DFT results

| Compound | Symmetry | Case | Method | Remark | E_vac − E_CBM [eV] |
|---|---|---|---|---|---|
| Sc2Sb2Se3Te3 | - | sheet | HSE06 hybrid DFT | doubtful | 4.08 |
| MoGaO4 | I41md | (110) surface, 4.6 Å film | HSE06 hybrid DFT | - | 4.60 |
| Au1 La1 S1 Sr1 Te2 | No. 63 | (010)-oriented surface, film thickness 21.6 Å | HISS+SOC | - | 2.65 |
| strontium iron molybdenum oxide (Sr2FeMoO6) | No. 87 | (100)-oriented surface, film thickness 5.5 Å | HSE06 hybrid DFT | - | 2.55 |
| TlCO2H | - | (001) slab, thickness ≈ 9 Å | optB88-vdW | - | 3.46 |
| ScGaO3 | P63/mmc | (10-10) surface, 5.7 Å film | r2SCAN+rVV10 | - | 4.17 |
| VSnS4 | Imma | (110) surface, 4.9 Å film | HSE06 hybrid DFT | doubtful | 5.43 |
| C4 Cu1 N4 Ni1 | - | 2D sheet | N12-SX | - | 3.11 |
| AlPSiS | - | sheet | r2SCAN+D4 | doubtful | 4.28 |
| cadmium mercury zinc sulfide (CdHgZnS3) | No. 4 | (100)-oriented surface, film thickness 12.0 Å | r2SCAN+D3(BJ) | - | 4.31 |
| Li2 S3 Te1 | No. 14 | (001)-oriented surface, film thickness 11.5 Å | HSE06 hybrid DFT | - | 4.18 |
| beryllium zinc selenide (BeZn3Se4) | No. 121 | (100)-oriented surface, film thickness 5.5 Å | DFT (PBEsol) | - | 4.91 |